Simulation summary

LaZnGe (P6₃/mmc) / r2SCAN meta-GGA / volume 23.1 Å³ per atom
NbCo₃B₄ (P6₃/m) / GGA-PBE / theoretical band gap 0.00 eV
Li₂SiN₂ (P2₁2₁2₁) / r2SCAN meta-GGA / magnetic moment 0.00 μB per atom
CsFeH₃ (Pm-3m) / r2SCAN meta-GGA / volume 13.9 Å³ per atom
CrO2·H2O (P1) / r2SCAN meta-GGA / largest atomic moment 2.33 μB / magnetisation 0.00 T / lead of parallel spins over the best other order -2 meV per magnetic atom
CsSc(SH)₄ (C2/m) / HSE06 hybrid DFT / theoretical least direct gap 2.83 eV
Li4PtSn3 (R-3m) / r2SCAN meta-GGA / formation energy -0.41 eV per atom
SmCu₂O₄ (I4₁/a), no spin / GGA-PBE / volume 11.7 Å³ per atom
Th₃Pt₂Cl₂ (P-3m1) / r2SCAN+rVV10 / formation energy -1.49 eV per atom
KCuTiSe₃ (Cmcm) / HSE06 hybrid DFT / formation energy -1.09 eV per atom
RbWMo₂S₃ (Pm) / r2SCAN+rVV10 / theoretical band gap 0.23 eV
YCuCl₄ (Pc) / r2SCAN+D4 / volume 24.8 Å³ per atom
Na₂FeO₃ (Cmc2₁) / r2SCAN meta-GGA / largest atomic moment 2.75 μB / magnetisation 0.00 T
CaNi₄In (F-43m), element: H / r2SCAN meta-GGA / mean binding energy of the H that fills it 0.46 eV
Ho₂Au₅ (P2₁/m) / GGA-PBE (remark: 4f moments left out) / magnetic moment 0.00 μB per atom
Ni2Mn3O8 (C2/m) / r2SCAN+U / volume 10.0 Å³ per atom
Na3CoF6 (P21/c) / r2SCAN+U (remark: the magnetic order is undecided) / magnetic moment 0.00 μB per atom
K3FeF6 (Fm-3m) / r2SCAN+U / theoretical band gap 4.06 eV
Ga(OH)F₂ (Cc) / r2SCAN+rVV10 / density 4.60 g/cm³ / energy above competing phases 7 meV/atom / cohesive energy 4.28 eV/atom
Ba₂CrMn₃P₄ (P4₂/mcm) / r2SCAN+rVV10 (remark: the magnetic order is undecided) / magnetic moment 0.00 μB per atom
Li2Ta3N5 (C2/m) / r2SCAN meta-GGA / formation energy -1.30 eV per atom
FeNiAl₂ (P4/mmm) / r2SCAN meta-GGA / bulk modulus 133 GPa
SrB₂O₃F₂ (Pmn2₁) / HSE06 hybrid DFT / theoretical least direct gap 7.15 eV / density 3.64 g/cm³ / energy above competing phases 102 meV/atom
SrCrHO2 (P42/mmc) / r2SCAN+rVV10 / volume 11.1 Å³ per atom
ScMnGe (P4/nmm) / r2SCAN meta-GGA / density 5.47 g/cm³ / cohesive energy 4.37 eV/atom / states at Fermi level 0.738 per eV per atom
AgAuIn2Te4 (P-42m) / r2SCAN+rVV10 / magnetic moment 0.00 μB per atom
Na₂WO₄ (C2/c) / GGA-PBE / formation energy -2.10 eV per atom; vs expt.: Na2WO4 (Fd-3m): formation enthalpy = -369 kcal/mol (298 K)
BaSnAs (P4/nmm) / r2SCAN meta-GGA / density 5.33 g/cm³ / energy above competing phases 47 meV/atom / cohesive energy 3.61 eV/atom / states at Fermi level 0.37 per eV per atom
BaAuAl₃ (I4mm) / GGA-PBE / formation energy -0.47 eV per atom
BaAs₂ (Pc) / HSE06 hybrid DFT / theoretical band gap 0.89 eV
KMnFeO₄ (P1) / r2SCAN+U (remark: the magnetic order is undecided) / magnetic moment 0.29 μB per atom
CsRbO (Pnma) / HSE06 hybrid DFT / theoretical band gap 1.89 eV